DFT results

Task: estimate the r²SCAN result for tribasic sodium phosphate (Na<sub>3</sub>PO<sub>4</sub>) (P-43n).
Answer: net magnetization 0.00 μB per atom

Q: What does r²SCAN give for Sr<sub>4</sub>TiNb<sub>3</sub>O<sub>12</sub> (P4/mmm)?
A: The net magnetization is 0.00 μB per atom.

Q: What does r²SCAN give for CuScS<sub>2</sub> (P3m1)?
A: The net magnetization is 0.00 μB per atom.

Task: estimate the r²SCAN result for Ruddlesden-Popper Ca<sub>3</sub>Ti<sub>2</sub>O<sub>7</sub>.
Answer: net magnetization 0.00 μB per atom

Task: estimate the r²SCAN result for Zr2N (I41/amd).
Answer: net magnetization 0.00 μB per atom

Q: What does r²SCAN give for Zn<sub>3</sub>AlSbTe<sub>3</sub> (Pmn2<sub>1</sub>)?
A: The net magnetization is 0.00 μB per atom.

Q: What does r2SCAN+U give for ZnPt<sub>3</sub>O<sub>7</sub> (Pnma)?
A: The net magnetization is 0.00 μB per atom.

Q: What does r²SCAN give for ScZr<sub>3</sub>Pd<sub>8</sub>Pt<sub>4</sub> (I4/mmm)?
A: The net magnetization is 0.00 μB per atom.

Q: What does r2SCAN+U+rVV10 give for HT-LCO?
A: The net magnetization is 0.00 μB per atom.

Task: estimate the r²SCAN result for Mg<sub>2</sub>BN<sub>2</sub>Br (P-6m2).
Answer: net magnetization 0.00 μB per atom

Q: What does HSE give for paraelectric LN?
A: The net magnetization is 0.00 μB per atom.

Q: What does r²SCAN give for Be<sub>5</sub>Al<sub>6</sub>O<sub>14</sub> (P2<sub>1</sub>)?
A: The net magnetization is 0.00 μB per atom.

Q: What does r2SCANh give for Ta<sub>3</sub>SiO<sub>6</sub> (R-3)?
A: The net magnetization is 0.00 μB per atom.

Q: What does r2SCAN+rVV10 give for sodium trioxovanadate(V) (NaVO<sub>3</sub>) (R-3)?
A: The net magnetization is 0.00 μB per atom.

Task: estimate the r²SCAN result for Ca<sub>3</sub>GeTe<sub>4</sub> (R-3m).
Answer: net magnetization 0.00 μB per atom

Q: What does r²SCAN give for CsKSb (R-3m)?
A: The net magnetization is 0.00 μB per atom.

Task: estimate the HSE result for Ba<sub>2</sub>SbO<sub>2</sub>(AsO<sub>4</sub>) (Cc).
Answer: net magnetization 0.00 μB per atom

Task: estimate the r2SCAN+U result for CuPd<sub>4</sub>O<sub>5</sub> (P4<sub>2</sub>/m) (remark: the magnetic order is undecided).
Answer: net magnetization 0.10 μB per atom

Task: estimate the r²SCAN result for Cs<sub>3</sub>VSe<sub>4</sub> (Pnma).
Answer: net magnetization 0.00 μB per atom

Task: estimate the HSE result for Bi6O6TeCl4 (I4/mmm).
Answer: net magnetization 0.00 μB per atom

Task: estimate the r2SCAN+rVV10 result for LiGaGe<sub>2</sub>Si<sub>5</sub>As<sub>2</sub> (P3m1).
Answer: net magnetization 0.00 μB per atom

Q: What does r2SCAN+rVV10 give for SrWON<sub>2</sub> (Pca2<sub>1</sub>)?
A: The net magnetization is 0.00 μB per atom.

Task: estimate the HSE result for beta-digallium triselenide (Cc).
Answer: net magnetization 0.00 μB per atom

Q: What does r2SCAN+rVV10 give for Dy<sub>5</sub>S<sub>4</sub>F<sub>7</sub> (I4/mmm) (remark: 4f moments left out)?
A: The net magnetization is 0.00 μB per atom.

Q: What does r2SCAN+U give for Cu<sub>4</sub>CoTa<sub>3</sub>O<sub>12</sub> (R3)?
A: The net magnetization is 0.00 μB per atom.

Task: estimate the r2SCAN+rVV10 result for (NO<sub>2</sub>)B<sub>2</sub>F<sub>7</sub> (C2).
Answer: net magnetization 0.00 μB per atom

Task: estimate the HSE result for K<sub>8</sub>Bi<sub>3</sub>Ta<sub>5</sub>O<sub>24</sub> (Pm-3m).
Answer: net magnetization 0.00 μB per atom

Q: What does r2SCAN+rVV10 give for KC<sub>4</sub> (Immm)?
A: The net magnetization is 0.00 μB per atom.

Q: What does r²SCAN give for BaSrHgSn (F-43m)?
A: The net magnetization is 0.00 μB per atom.

Q: What does r2SCAN+rVV10 give for K<sub>2</sub>Sn<sub>2</sub>O<sub>3</sub> (Pmmn)?
A: The net magnetization is 0.00 μB per atom.

Q: What does r2SCAN+rVV10 give for Zn3InPSe3 (R3m)?
A: The net magnetization is 0.00 μB per atom.

Task: estimate the GGA-PBEsol result for RuPt (P-6m2).
Answer: net magnetization 0.00 μB per atom